KLa7Pt2Rh2Te6 [P-3m1, No. 164]
functional: r2SCAN+D4
E_surf for the lowest-energy termination of the most easily formed face: 0.49 J/m^2

W8MnAl [Cmmm, No. 65], element: Al
functional: r2SCAN
E_surf for the lowest-energy termination of the most easily formed face: 1.71 J/m^2
work function of the most stable termination of the lowest-energy surface: 4.63 eV
proportion of aluminum on the lowest-energy crystal face as viewed from above: 62 %

SrGaThTaN3 [Cmcm, No. 63]
functional: r2SCAN
E_surf for the lowest-energy termination of the most easily formed face: 0.80 J/m^2
work function of the most stable termination of the lowest-energy surface: 1.51 eV

Ba3Sr2Sc4NbO13 [P2/m, No. 10]
functional: r2SCAN
E_surf for the lowest-energy termination of the most easily formed face: 0.64 J/m^2

CsSc2Se3 [P-3m1]
functional: r2SCAN
E_surf for the lowest-energy termination of the most easily formed face: 0.35 J/m^2
work function of the most stable termination of the lowest-energy surface: 1.92 eV

Hf4N5H2 [P-3m1]
functional: PBEsol
E_surf for the lowest-energy termination of the most easily formed face: 0.09 J/m^2
work function of the most stable termination of the lowest-energy surface: 2.26 eV

BaSr2La3Te6 [P4/mmm]
functional: r2SCAN+rVV10
E_surf for the lowest-energy termination of the most easily formed face: 0.46 J/m^2

Ba4Ta7O15 [P4/mmm, No. 123]
functional: r2SCAN
E_surf for the lowest-energy termination of the most easily formed face: 0.45 J/m^2
work function of the most stable termination of the lowest-energy surface: 1.68 eV

Hf4C3 [Pm-3m, No. 221]
functional: r2SCAN
E_surf for the lowest-energy termination of the most easily formed face: 1.75 J/m^2
work function of the most stable termination of the lowest-energy surface: 3.36 eV

CsPt5SnTe2 [Cmmm, No. 65]
functional: r2SCAN
E_surf for the lowest-energy termination of the most easily formed face: 0.25 J/m^2
work function of the most stable termination of the lowest-energy surface: 0.90 eV

CsTa4Te8 [P-6m2, No. 187]
functional: r2SCAN+rVV10
E_surf for the lowest-energy termination of the most easily formed face: 0.18 J/m^2
work function of the most stable termination of the lowest-energy surface: 2.52 eV

La4CuGaAs2F2 [P-6m2, No. 187]
functional: r2SCAN
E_surf for the lowest-energy termination of the most easily formed face: 0.64 J/m^2
work function of the most stable termination of the lowest-energy surface: 1.78 eV

BaLa9Al2N8 [P4/nmm]
functional: r2SCAN
E_surf for the lowest-energy termination of the most easily formed face: 0.30 J/m^2
work function of the most stable termination of the lowest-energy surface: 2.75 eV

LaHf2N3 [P6_3mc, No. 186]
functional: r2SCAN
E_surf for the lowest-energy termination of the most easily formed face: 1.50 J/m^2
work function of the most stable termination of the lowest-energy surface: 2.72 eV

BaLa5Hf12N18 [C2/m, No. 12]
functional: r2SCAN
E_surf for the lowest-energy termination of the most easily formed face: 0.78 J/m^2
work function of the most stable termination of the lowest-energy surface: 2.95 eV

NiPdSi2 [P2_1/m, No. 11]
functional: r2SCAN
E_surf for the lowest-energy termination of the most easily formed face: 1.41 J/m^2
work function of the most stable termination of the lowest-energy surface: 4.59 eV
proportion of palladium on the lowest-energy crystal face as viewed from above: 23 %

Ba2Ti3TaAs4O2 [Cmmm]
functional: r2SCAN
E_surf for the lowest-energy termination of the most easily formed face: 0.58 J/m^2
work function of the most stable termination of the lowest-energy surface: 1.11 eV

BaSc4Ru4 [Pmmn, No. 59]
functional: r2SCAN
E_surf for the lowest-energy termination of the most easily formed face: 0.01 J/m^2
work function of the most stable termination of the lowest-energy surface: 2.49 eV

InSb4Te7 [P-3m1, No. 164]
functional: r2SCAN+rVV10
E_surf for the lowest-energy termination of the most easily formed face: 0.15 J/m^2
work function of the most stable termination of the lowest-energy surface: 4.66 eV

Sr2YS3 [I4/mmm, No. 139]
functional: r2SCAN+rVV10
E_surf for the lowest-energy termination of the most easily formed face: 0.57 J/m^2
work function of the most stable termination of the lowest-energy surface: 1.28 eV

Ba2YIn2O3 [P4/nmm, No. 129]
functional: r2SCAN
E_surf for the lowest-energy termination of the most easily formed face: 0.70 J/m^2

Sc2CF [I4_1/amd, No. 141]
functional: r2SCAN
E_surf for the lowest-energy termination of the most easily formed face: 0.71 J/m^2
work function of the most stable termination of the lowest-energy surface: 2.62 eV

BaW4N6 [Pmm2, No. 25]
functional: r2SCAN+rVV10
E_surf for the lowest-energy termination of the most easily formed face: 1.10 J/m^2

Zr3Co5Si [P-3m1], element: Si
functional: PBEsol
E_surf for the lowest-energy termination of the most easily formed face: 2.13 J/m^2
work function of the most stable termination of the lowest-energy surface: 3.50 eV
proportion of silicon on the lowest-energy crystal face as viewed from above: 34 %

K2Ta3Se6 [P-62m, No. 189]
functional: r2SCAN
E_surf for the lowest-energy termination of the most easily formed face: 0.27 J/m^2
work function of the most stable termination of the lowest-energy surface: 2.19 eV

orthorhombic WB
functional: r2SCAN
E_surf for the lowest-energy termination of the most easily formed face: 2.32 J/m^2
work function of the most stable termination of the lowest-energy surface: 4.78 eV

BaTa10W12As4 [P4/mmm, No. 123]
functional: r2SCAN+rVV10
E_surf for the lowest-energy termination of the most easily formed face: 0.86 J/m^2
work function of the most stable termination of the lowest-energy surface: 2.00 eV

Ba2Ca13Pt6In3 [C2/m, No. 12]
functional: PBEsol
E_surf for the lowest-energy termination of the most easily formed face: 0.46 J/m^2

Ba3Sc10Ru8 [P4/mmm, No. 123]
functional: r2SCAN
E_surf for the lowest-energy termination of the most easily formed face: 0.29 J/m^2
work function of the most stable termination of the lowest-energy surface: 2.30 eV

Y6Al2O [Fm-3m, No. 225]
functional: r2SCAN
E_surf for the lowest-energy termination of the most easily formed face: 0.93 J/m^2
work function of the most stable termination of the lowest-energy surface: 2.81 eV

Ba8Ru7O24 [P-3m1, No. 164]
functional: r2SCAN
E_surf for the lowest-energy termination of the most easily formed face: 0.40 J/m^2

CsNi2Cu2As2 [R-3m]
functional: r2SCAN
E_surf for the lowest-energy termination of the most easily formed face: 0.39 J/m^2
work function of the most stable termination of the lowest-energy surface: 1.49 eV